DFT results

Compound  System  Theory  Remark  Result
gas-phase dissociation ZrMeCl2 → ZrCl2 + CH3  -  CCSD(T)//ωB97X-D3(BJ)  not checked against measurements  bond dissociation energy at 0 K 3.16 eV
bare monoclinic HfO2(-111)  ordered monolayer of the thiol C4H10S (R-SH → RS* + H*, R = butyl, H* on a surface anion), 2.29 molecules per nm², 1 per cell  rev-vdW-DF2  this kind of calculation missed its lab check; such changes were mostly too negative  change in work function on coating (the step in the vacuum level, with no band bending) -0.79 eV
amorphous InGaZnO4  O atom (bonded to 1 Ga and 2 Zn; to 1 In, 1 Ga and 1 Zn without the defect; 3.83 Å from the defect) at an O vacancy holding one H (charge -1; as H on metal; the missing O was bonded to 1 In and 2 Ga; nearest metals Ga at 1.5 Å, Zn at 1.6 Å, Zn at 2.3 Å, Ga at 2.5 Å and Ga at 3.0 Å)  HSE06 on r2SCAN geometries  such values missed their lab check; a learned potential made the glass; metals trap two of the electrons, and in HSE06 such forms are almost never as stable as charge +1  quadrupole coupling C_Q of ¹⁷O 4.71 MHz
transition state in the aqueous oxidation of the Ge-Si bond of GeH(GeH3)(SiH3)-SiH3 (a cluster model of SiGe) by peracetic acid  3 further explicit waters, etchant at 1 mol/L, one-step oxidation; at this point: Ge-O forms, Si-O forms, Ge-Si breaks, O-O breaks and H transfer  B3LYP-D4/C-PCM  -  Ge-Si distance (bond to the leaving group) 2.500 Å; magnitude of the imaginary frequency 480 cm-1; Ge-O distance (forming bond) 2.680 Å; angle between the forming bond and the bond to the leaving group 42 degrees